DFT results

compound  space group  system  method  result
Zr4Al2S  C2/m, #12  (20-1)-oriented surface  DFT (r2SCAN)  work function Φ 4.10 eV
Cu2MgSiTe4  I-42m, #121  -  hybrid DFT (HSE06)  E_form -0.41 eV atom⁻¹